Calculated properties

Task: estimate the r2SCAN+U result for ThPa3NbV4Si3O28 (No. 1).
Answer: shear modulus 24 GPa and Young's modulus 65 GPa

Q: What does r2SCAN give for Sc3Mg2Mo6In4C6 (No. 165)?
A: The shear modulus is 45 GPa and the Young's modulus is 121 GPa.

Q: What does r2SCAN give for SrSnTe2 (Pm)?
A: The shear modulus is 15 GPa and the Young's modulus is 37 GPa.

Q: What does r2SCAN+rVV10 give for Hf5Pt2Cu3In3Pb2 (No. 8)?
A: The shear modulus is 67 GPa and the Young's modulus is 170 GPa.

Task: estimate the r2SCAN result for BaPtO3 (P63cm).
Answer: shear modulus 39 GPa and Young's modulus 100 GPa

Q: What does r2SCAN give for Ca2Sc2InO2 (calcium scandium indium oxide) (No. 139)?
A: The shear modulus is 51 GPa and the Young's modulus is 128 GPa.

Q: What does r2SCAN give for AgCr2F7 (silver chromium fluoride) (No. 15)?
A: The shear modulus is 33 GPa and the Young's modulus is 81 GPa.

Task: estimate the r2SCAN result for InHf4S8 (indium hafnium sulfide) (No. 164).
Answer: shear modulus 17 GPa and Young's modulus 42 GPa

Q: What does r2SCAN give for Ba2Gd5Bi2Te5 (barium gadolinium bismuth telluride) (No. 139)?
A: The shear modulus is 27 GPa and the Young's modulus is 68 GPa.

Q: What does r2SCAN give for intermetallic Ni3Cu2Al5 (No. 123)?
A: The shear modulus is 79 GPa and the Young's modulus is 205 GPa.

Q: What does r2SCAN give for Be4GeSi3N8 (No. 1)?
A: The shear modulus is 179 GPa and the Young's modulus is 426 GPa.

Q: What does r2SCAN give for Ce3Zr9C8N4 (No. 25)?
A: The shear modulus is 137 GPa and the Young's modulus is 334 GPa.